With r²SCAN, we obtain for Lu2CoRu3 (space group R-3m) a formation energy from the elements of -0.34 eV/atom.
Calculations on LiBC7 (space group #62) with r²SCAN yield a volume per atom of 9.1 Å3/atom.
Calculations on CsCuGaAt5 (space group #143) with r²SCAN+rVV10 yield a formation energy from the elements of -0.57 eV/atom.
With HSE, we obtain for Pt2IrO6 (space group #162) a computed energy band gap of 1.62 eV.
Calculations on CdOI2 (space group I4/mmm) with r²SCAN+rVV10 yield a magnetic moment of 0.00 μB per atom.
Calculations on Mn2WGa (space group #225) with r²SCAN+rVV10 yield a computed energy band gap of 0.00 eV.
Calculations on Sr3SnSe4 (space group #221) with the RPA on formation and cohesion (on r²SCAN's orbitals) yield a RPA cohesive energy of 4.05 eV/atom.
With r²SCAN+U, we obtain for BaNiTiO4 (space group #26) a largest site-resolved magnetic moment of 1.69 μB, a μ_0M of 0.00 T and a lowest energy among non-FM spin configurations, referenced to FM of -1 meV per magnetic atom.
Calculations on MnFeAl4 (space group #123) with r²SCAN yield a density ρ of 4.54 g/cm3, an energy above the convex hull of competing phases of 35 meV per atom, an atomisation energy per atom of 3.93 eV/atom and a DOS(E_F) of 0.21 per eV per atom.
With r²SCAN+rVV10, we obtain for NbV2Se6 (space group #162) a formation energy from the elements of -0.89 eV/atom.
With r²SCAN+rVV10, we obtain for Na4MgWO6(11-1) (space group #12) a surface energy per unit area of 0.85 J/m2.
Calculations on CrH2 (space group #139) with r²SCAN yield a computed energy band gap of 0.00 eV.
Calculations on Cu2Ga2TaSe5 (space group R-3m) with r²SCAN+rVV10 yield a density ρ of 7.22 g/cm3, an energy above the convex hull of competing phases of 237 meV per atom, an atomisation energy per atom of 4.02 eV/atom and a DOS(E_F) of 0.24 per eV per atom.
With r²SCAN, we obtain for K2MgPb (space group #63) a density ρ of 3.23 g/cm3, an energy above the convex hull of competing phases of -30 meV per atom and an atomisation energy per atom of 1.80 eV/atom.
Calculations on Mo3TcC2 (space group #4) with r²SCAN yield a magnetic moment of 0.00 μB per atom.
With r²SCAN, we obtain for TiP (space group #216) a K_0 of 92 GPa.
With r²SCANh, we obtain for GaTi2TaO8 (space group P21/m) a formation energy from the elements of -3.02 eV/atom.
Calculations on VMnIn2 (space group P4/mbm) with r²SCAN yield a density ρ of 7.51 g/cm3, an energy above the convex hull of competing phases of 103 meV per atom, an atomisation energy per atom of 3.20 eV/atom and a DOS(E_F) of 0.35 per eV per atom.
Calculations on LiTaNb2N4 (space group Pnnm) with G0W0 from HSE06 with spin-orbit coupling yield an E_inv (G0W0, negative for inverted bands) of -0.53 eV, an energy margin of the topological classification (G0W0) of 0.53 eV and a lasting inversion energy from one-shot GW of -0.53 eV.
Calculations on ordered Mg0.75Zn0.25O (space group #139) with AFQMC on the volume (with the RPA's size correction) yield an AFQMC bulk modulus of 165 GPa, a volume from auxiliary-field quantum Monte Carlo of 9.46 Å3/atom and a relative AFQMC correction to the equilibrium volume of 0.6 %.
Calculations on TiAg7(311) (space group #225) with r²SCAN yield a surface energy per unit area of 1.11 J/m2.
Calculations on CsTaS4 (space group #8) with r²SCAN yield a volume per atom of 39.7 Å3/atom.
With r²SCAN+rVV10, we obtain for LiCuAl2Te4 (space group I-4) a volume per atom of 28.1 Å3/atom.
With PBEsol+DMFT at 600 K, paramagnetic, we obtain for CoTiN (space group #129) (double counting: following, bands: pbesol, kelvin: 600) a band gap of the paramagnetic state from DMFT of 0.0 eV.